{"compound": "an isolated pair of neutral Mg and Fe atoms", "system": "lowest electronic state found, relative to the separate atoms", "method": "scalar-relativistic r2SCAN", "remark": "not checked against measurements", "interaction potential at an internuclear distance of 0.15 Å [eV]": 10629.3, "interaction potential at an internuclear distance of 0.2 Å [eV]": 6057.1, "interaction potential at an internuclear distance of 0.25 Å [eV]": 3831.4, "interaction potential at an internuclear distance of 0.3 Å [eV]": 2584.1, "interaction potential at an internuclear distance of 0.35 Å [eV]": 1741.2, "interaction potential at an internuclear distance of 0.4 Å [eV]": 1202.4}
{"compound": "an isolated pair of neutral He and Bi atoms", "system": "lowest electronic state found, relative to the separate atoms", "method": "scalar-relativistic ωB97M-V", "remark": "not checked against measurements; lacks spin-orbit coupling, which matters here", "interaction potential at an internuclear distance of 1.2 Å [eV]": 12.97, "interaction potential at an internuclear distance of 1.3 Å [eV]": 8.837, "interaction potential at an internuclear distance of 1.4 Å [eV]": 6.162, "interaction potential at an internuclear distance of 1.5 Å [eV]": 4.424, "interaction potential at an internuclear distance of 1.6 Å [eV]": 3.291, "interaction potential at an internuclear distance of 1.8 Å [eV]": 2.068}
{"compound": "an isolated pair of neutral Ne and Se atoms", "system": "lowest electronic state found, relative to the separate atoms", "method": "scalar-relativistic Hartree-Fock", "remark": "not checked against measurements", "interaction potential at an internuclear distance of 1.6 Å [eV]": 5.361, "interaction potential at an internuclear distance of 1.8 Å [eV]": 3.508, "interaction potential at an internuclear distance of 2 Å [eV]": 1.968, "interaction potential at an internuclear distance of 2.2 Å [eV]": 1.041, "interaction potential at an internuclear distance of 2.4 Å [eV]": 0.543, "interaction potential at an internuclear distance of 2.6 Å [eV]": 0.281}
{"compound": "pair of neutral Ar and Mo atoms in vacuum", "system": "lowest-lying state found, measured from the free-atom dissociation limit", "method": "scalar-relativistic PBE0", "remark": "not checked against measurements", "interaction potential at an internuclear distance of 2 Å [eV]": 3.219, "interaction potential at an internuclear distance of 2.2 Å [eV]": 1.630, "interaction potential at an internuclear distance of 2.4 Å [eV]": 0.864, "interaction potential at an internuclear distance of 2.6 Å [eV]": 0.479, "interaction potential at an internuclear distance of 2.8 Å [eV]": 0.274, "interaction potential at an internuclear distance of 3 Å [eV]": 0.159}
{"compound": "an isolated pair of neutral Cu and Nb atoms", "system": "lowest electronic state found, relative to the separate atoms", "method": "scalar-relativistic PBE0", "remark": "not checked against measurements", "interaction potential at an internuclear distance of 0.7 Å [eV]": 553.5, "interaction potential at an internuclear distance of 0.8 Å [eV]": 314.8, "interaction potential at an internuclear distance of 0.9 Å [eV]": 187.8, "interaction potential at an internuclear distance of 1 Å [eV]": 115.5, "interaction potential at an internuclear distance of 1.1 Å [eV]": 71.83, "interaction potential at an internuclear distance of 1.2 Å [eV]": 44.75}
{"compound": "pair of neutral Be and La atoms in vacuum", "system": "lowest-lying state found, measured from the free-atom dissociation limit", "method": "scalar-relativistic ωB97M-V", "remark": "not checked against measurements", "interaction potential at an internuclear distance of 0.4 Å [eV]": 903.2, "interaction potential at an internuclear distance of 0.45 Å [eV]": 672.1, "interaction potential at an internuclear distance of 0.5 Å [eV]": 507.3, "interaction potential at an internuclear distance of 0.6 Å [eV]": 296.8, "interaction potential at an internuclear distance of 0.7 Å [eV]": 181.5, "interaction potential at an internuclear distance of 0.8 Å [eV]": 116.9}
{"compound": "pair of neutral Al atoms in vacuum", "system": "lowest-lying state found, measured from the free-atom dissociation limit", "method": "scalar-relativistic LDA", "remark": "not checked against measurements", "interaction potential at an internuclear distance of 0.35 Å [eV]": 1110.9, "interaction potential at an internuclear distance of 0.4 Å [eV]": 810.7, "interaction potential at an internuclear distance of 0.45 Å [eV]": 618.5, "interaction potential at an internuclear distance of 0.5 Å [eV]": 489.1, "interaction potential at an internuclear distance of 0.6 Å [eV]": 287.8, "interaction potential at an internuclear distance of 0.7 Å [eV]": 168.9}
{"compound": "pair of neutral Na and Pt atoms in vacuum", "system": "lowest-lying state found, measured from the free-atom dissociation limit", "method": "scalar-relativistic PBE0", "remark": "not checked against measurements; lacks spin-orbit coupling, which matters here", "interaction potential at an internuclear distance of 0.9 Å [eV]": 157.3, "interaction potential at an internuclear distance of 1 Å [eV]": 98.86, "interaction potential at an internuclear distance of 1.1 Å [eV]": 62.41, "interaction potential at an internuclear distance of 1.2 Å [eV]": 39.59, "interaction potential at an internuclear distance of 1.3 Å [eV]": 24.82, "interaction potential at an internuclear distance of 1.4 Å [eV]": 15.47}
{"compound": "an isolated pair of neutral Ne and Lu atoms", "system": "lowest electronic state found, relative to the separate atoms", "method": "scalar-relativistic r2SCAN", "remark": "not checked against measurements", "interaction potential at an internuclear distance of 1.2 Å [eV]": 31.96, "interaction potential at an internuclear distance of 1.3 Å [eV]": 20.77, "interaction potential at an internuclear distance of 1.4 Å [eV]": 13.40, "interaction potential at an internuclear distance of 1.5 Å [eV]": 8.609, "interaction potential at an internuclear distance of 1.6 Å [eV]": 5.538, "interaction potential at an internuclear distance of 1.8 Å [eV]": 2.357}
{"compound": "pair of neutral V and Te atoms in vacuum", "system": "lowest-lying state found, measured from the free-atom dissociation limit", "method": "scalar-relativistic LDA", "remark": "not checked against measurements", "interaction potential at an internuclear distance of 0.3 Å [eV]": 7694.0, "interaction potential at an internuclear distance of 0.35 Å [eV]": 5190.1, "interaction potential at an internuclear distance of 0.4 Å [eV]": 3641.2, "interaction potential at an internuclear distance of 0.45 Å [eV]": 2642.1, "interaction potential at an internuclear distance of 0.5 Å [eV]": 1949.9, "interaction potential at an internuclear distance of 0.6 Å [eV]": 1064.9}
{"compound": "an isolated pair of neutral B and Pd atoms", "system": "lowest electronic state found, relative to the separate atoms", "method": "scalar-relativistic PBE0", "remark": "not checked against measurements", "interaction potential at an internuclear distance of 1.5 Å [eV]": -2.498}
{"compound": "pair of neutral Mg and Mn atoms in vacuum", "system": "lowest-lying state found, measured from the free-atom dissociation limit", "method": "scalar-relativistic Hartree-Fock", "remark": "not checked against measurements", "interaction potential at an internuclear distance of 1 Å [eV]": 66.53, "interaction potential at an internuclear distance of 1.1 Å [eV]": 44.28, "interaction potential at an internuclear distance of 1.2 Å [eV]": 30.55, "interaction potential at an internuclear distance of 1.3 Å [eV]": 21.68, "interaction potential at an internuclear distance of 1.4 Å [eV]": 16.04, "interaction potential at an internuclear distance of 1.5 Å [eV]": 12.24}